Calculated properties

single Mo atom adsorbed at the B step edge (triangular microfacet) of Re(0001) / transition-state theory on r2SCAN+rVV10 (remark: this method missed its lab check on barriers) / step-edge diffusion hop rate per path along the lower side of the step at 25 °C 1.7e+07 s⁻¹ / step-edge diffusion hop rate per path along the lower side of the step at 100 °C 1.8e+08 s⁻¹ / step-edge diffusion hop rate per path along the lower side of the step at 250 °C 2.6e+09 s⁻¹ / step-edge diffusion hop rate per path along the lower side of the step at 400 °C 1.2e+10 s⁻¹
gas-phase protolysis MoH2(EtCp)2 + HCl → MoH2(EtCp)Cl + EtCpH, EtCpH: 1-ethylcyclopentadiene / PBE0-D3(BJ)//ωB97X-D3(BJ) (remark: the same calculation in ωB97M-V missed its lab check on transition metals' reaction enthalpies) / enthalpy of reaction at 298 K 127.0 kJ/mol
amorphous Ga-Zn oxide (Ga:Zn = 2:1), Ga atom (bonded to 4 O; 3.13 Å from the defect) at interstitial H (charge +1; as a hydroxyl; nearest metals Zn at 2.3 Å, Ga at 2.4 Å, Ga at 2.9 Å, Zn at 3.0 Å and Ga at 3.1 Å) / HSE06 on r2SCAN geometries (remark: such values missed their lab check; a learned potential made the glass; includes a lasting rearrangement of the glass) / C_Q(⁷¹Ga) 21.9 MHz
W (space group Pm-3n), Ir solute / PBEsol on r2SCAN geometries (remark: the same calculation in r2SCAN missed its lab check) / activation energy for interstitial diffusion at equilibrium, referenced to the most stable site 7.91 eV
Mo (space group Im-3m), solute Au on the (110) surface, unreconstructed, with the step along [1-11], on the vicinal (5 4 -1) surface with terraces 11.5 Å wide, one Au per 8.1 Å of step, with Au attached to the step as an adatom / PBEsol (remark: converged only to about 0.04 eV) / work function change relative to the clean surface 0.10 eV
fluorinated (-111) surface of monoclinic HfO2 with 18.3 F atoms per nm², ligand transfer F* + SnCl2 → Cl* + SnFCl, which hands Cl to a top Hf atom (originally bonded to 5 F and 3 O), 1.31 nm² cell / r2SCAN+rVV10 (remark: the product has a lower form; the starting site has a lower form; the surface is metastable, as it has a lower form) / d_Cl-Hf (new bond, product) 2.55 Å
a-InGaZnO4 terminated by OH at an areal density of 6.9 nm⁻², band of the bend of OH bonded to two Zn (mixed with the W-F stretch of F bonded to W; the lower in wavenumber of 2 such; one mode per cell) at the reacting site before the step O-H* + O-WF5* → (O)2WF4* + HF (earlier: WF6 binds at O-H and loses F as HF), 1.2 nm² cell / rev-vdW-DF2 (remark: such values missed their lab check in r2SCAN+rVV10; one small patch, and a learned potential made the glass) / harmonic frequency ω 633 cm⁻¹
amorphous In-Zn-O with In:Zn = 2:1, In atom (bonded to 6 O; to 5 O without the defect; 2.96 Å from the defect) at an O vacancy holding two H (charge +2; as one H on metal and a hydroxyl; the missing O was bonded to 2 In and 2 Zn; nearest metals Zn at 2.2 Å, In at 2.2 Å, Zn at 2.3 Å, In at 2.6 Å and In at 2.9 Å) / r2SCAN (remark: such values missed their lab check, which had only other elements; a learned potential made the glass; includes a lasting rearrangement of the glass) / C_Q (e²qQ/h) of ¹¹⁵In 380 MHz / quadrupolar asymmetry 0.09
AlAs (space group F-43m), interstitial H at the As core of the 30° Shockley partial, Burgers vector 1/6⟨112⟩, line along ⟨110⟩, glide plane (111), core structure: glide set, with its core atoms paired along the line, one defect per 16.1 Å of line / HSE06 on r2SCAN geometries (remark: the same calculation in r2SCAN missed its lab check in Si; includes the potential of a charged line, which depends on the cell) / defect–dislocation interaction energy at defect charge q = -1, with attraction counted as positive 1.37 eV / defect–dislocation interaction energy at defect charge q = +1, with attraction counted as positive 0.14 eV
Ti (space group P6_3/mmc), isolated [2-1-10] nanowire with a diameter of 0.61 nm, made, 5 atoms per repeat / r2SCAN (remark: partly reconstructed from the ideal cut; magnetic here, unlike the bulk, perhaps spuriously) / mean relative bond-length change Δd/d0 on relaxing the ideal bulk-truncated structure -3.7 % / largest center-to-center distance between atoms across the nanowire 4.5 Å
transport of a substitutional Cu atom with an accompanying vacancy on the Al sublattice along the Σ3 (111)[1-10] symmetric tilt grain boundary of CsCl-prototype RhAl / PBEsol (remark: not checked against measurements) / [1-10] migration barrier 2.22 eV / [11-2] migration barrier 2.22 eV / migration barrier along the easiest direction, referenced to bulk -0.29 eV / migration barrier in the easiest direction minus the bulk's, plus the segregation energy -1.21 eV
anatase-type TiO2 doped with 1 Ti-site Gd and 1 O-site F per 16 formula units, lowest arrangement found, stress-free, space group Pm, the ideal anatase cell's axes a ≤ b, single domain at 0 K and fixed strain / r2SCAN+rVV10 with PBEsol's Born charges and ε∞ (remark: this method missed its lab check; functionals give different space groups; the cell is polar, so this may be a frozen ferroelectric's response) / Tr(ε_static)/3 46.9 / total (electronic + ionic) dielectric constant along a 51.1 / b-axis static k value 63.0 / static dielectric constant along c 26.5
reaction Ti(N(CH3)2)3(Cp)* → Ti(cyclo[CCHCHCHCH])(N(CH3)2)3* + H* on Si-terminated C54-TiSi2(111) precovered with 17.6 Ti per nm², 1.82 nm² cell / harmonic transition-state theory on RPBE//rev-vdW-DF2 (remark: the program warned about an electronic state; may be too fast, as any rise to the separated fragments isn't counted) / log10 of the reactive uptake coefficient per gas-surface collision at T = 300 °C 0.0
the gas-phase dissociative ionization e⁻ + Se(NH2)(NHtBu) → Se(NHtBu)⁺ + NH2 + 2 e⁻ / r2SCAN-D4//ωB97X-D3(BJ) (remark: not checked against measurements) / 0 K thermochemical threshold energy 9.78 eV
amorphous GaF3, reaction Ga(Me2amd)* + 2 F* → Ga vacancy + GaF2(Me2amd)(g) (Me2amd = N,N'-dimethylacetamidinate) at a top Ga atom (originally bonded to 5 F), 1.39 nm² cell / rev-vdW-DF2//r2SCAN+rVV10 (remark: not checked against measurements; one site of one small amorphous model) / ΔE_des of the etch product 2.59 eV
WN (space group Pm-3m), point defect Sc_i / r2SCAN / Bader charge on Sc 1.73 e / magnetic moment on the Sc atom 0 Bohr magnetons / relaxation volume 9.5 Å³ / minimum Sc-N distance 2.10 Å
the reaction Al(N(CH3)2)2* + CuCl* → Al(N(CH3)2)2Cl* + Cu* on Al/Cu-terminated θ-CuAl2(101) / RPBE//rev-vdW-DF2 / ETS − EIS, with the reactants adsorbed separately as the initial state 0.01 eV
amorphous multicomponent oxide with In, Ga and Zn cations in a mole ratio of 10:1:1, O atom (neighbours Ga at 1.87 Å (which has 4 O), Zn at 2.07 Å (5 O), In at 2.18 Å (5 O), In at 2.18 Å (6 O)), defect-free, quenched sample 5, 1 eV broadening, energy scale calibrated to ZnO's measured peak / r2SCAN with a full core hole (remark: such values missed their lab check; a learned potential made the glass) / onset energy of the oxygen K-edge NEXAFS spectrum at the 0.25 Mb level 532.51 eV / O K-edge XAS intensity-weighted average energy (IWAE, 528–548 eV) 538.63 eV / 1st peak energy in O K-XANES (of 3 peaks) 535.7 eV / energy of the 2nd of 3 maxima in the oxygen K-edge X-ray absorption spectrum 545.3 eV / O K-edge absorption peak energy (3rd of 3 peaks) 547.1 eV
diamond cubic Si, nearest-neighbor Te_Si–Te_Si pair, net spin 1 μB at charge +1 and 0 μB at charge 0 / DD-r2SCAN (remark: depends on the cell's size; such values missed their lab check) / Franck–Condon relaxation energy in charge state +1 after a vertical transition from charge state 0 0.02 eV / dimensionless Huang–Rhys coupling constant S for the defect relaxing in charge state +1 from its charge 0 geometry 1.3 / effective vibrational quantum ħΩ at charge +1 along the generalized coordinate Q between charge states +1 and 0 12 meV / Franck–Condon relaxation energy in charge state 0 after a vertical transition from charge state +1 0.01 eV / dimensionless Huang–Rhys coupling constant S for the defect relaxing in charge state 0 from its charge +1 geometry 1.3 / effective vibrational quantum ħΩ at charge 0 along the generalized coordinate Q between charge states +1 and 0 11 meV
Si4O5N2/Si(001), O atom (bonded to 2 Si at 1.66 Å with an angle of 175°; 1.5 Å from the defect's centre; 2.6 Å into the amorphous Si4O5N2 from the interface) at an O vacancy with added F (charge -1; 2.1 Å into the amorphous Si4O5N2 from the interface) in a stack / PBEsol ΔSCF on HSE06 geometries (remark: atoms' shifts narrowly missed their lab check; one small model of the interface) / O 1s binding energy shift relative to the average inside the defect-free amorphous Si4O5N2 -0.26 eV / initial-state contribution to the O 1s core-level shift relative to the mean line position inside defect-free amorphous Si4O5N2 0.27 eV / final-state contribution to the O 1s core-level shift relative to the mean line inside defect-free amorphous Si4O5N2 -0.53 eV
the aqueous cleavage of the Si-O bond of Si(OH)3-OH by HF2⁻, 2 further explicit waters, etchant at 1 mol/L, associative path / PBE0-D3(BJ)/SMD//B3LYP-D4 (remark: this method missed its lab check) / Gibbs free energy of activation ΔG‡ at 25 °C for the greatest climb from the reactants or any previously reached minimum 48.2 kJ/mol / log10 k (Eyring, per bond, k in s⁻¹, 25 °C, 1 M etchant) 4.4
O3(ads) → O2(ads) + O(ads) on MeCp-covered Rh(211) (1.7 MeCp/nm²), 1.78 nm² cell / rev-vdW-DF2 (remark: this method missed its lab check on clean surfaces' barriers; the layer has a lower arrangement that the search missed; no saddle was found on the path) / highest energy on the proposed pathway, relative to the vapour-phase reactant -3.23 eV
reaction 2 Ni(CH2CHCH2)Cp(g) + 2 SiH3Cl(g) → Ni2Si(s) + 2 CpH(g) + 2 CH3CHCH2(g) + SiCl2(g) + H2(g) / rev-vdW-DF2 (remark: this method missed its lab check, putting depositions too far uphill) / ΔE_elec of reaction -2.47 eV / reaction free energy at 200 °C with each gas at 1 bar -3.78 eV / reaction free energy at 300 °C with each gas at 1 bar -4.09 eV / reaction free energy at 400 °C with each gas at 1 bar -4.39 eV
Sn-doped Ru(0001)/bcc Ta(110) coincidence interface, one solute atom per 0.76 nm², matched at 6:5 surface cells, rotated by 19.5°, Ta strained by 0.2% and -1.8% / PBEsol (remark: not checked against measurements; an idealized interface, with no sites tried inside the Ta) / minimum segregation energy over all sites, relative to a substitutional site in bulk Ru (negative if bound) -0.46 eV